Computed values

rev-vdW-DF2//r2SCAN+rVV10 predicts that SiH₄ on Ge(100)-(2×1) where every dimer carries one OH on one atom and one H on the other, the OH always on the same side of the row (undissociated, 0.78 molecules/nm²) (remark: not checked against measurements) has an adsorption energy (negative if bound) of -0.28 eV. rev-vdW-DF2 gives C₆H₆ adspecies on the Si termination of C54 TiSi₂(111) (remark: this method missed its lab check) an adsorption energy (negative if bound) of -0.48 eV and a formation energy (against CH4(g) and H2(g)) of 5.89 eV. vdW-DF2 gives NiCp2 adsorbed on bare RuAl(110) (coverage 1.00 per nm², intact) (remark: the same calculation in r2SCAN+rVV10 missed its lab check; partly dissociated, with a bond stretched by over 18%) an adsorption energy (negative if bound) of -1.63 eV. ωB97M-V//r2SCAN+rVV10 predicts that B(OiPr)3 adsorbed on hydroxylated α-Al2O3(0001), with 15.3 bridging OH per nm² (undissociated, 0.73 molecules/nm²) (remark: not checked against measurements) has an adsorption energy (negative if bound) of -1.05 eV.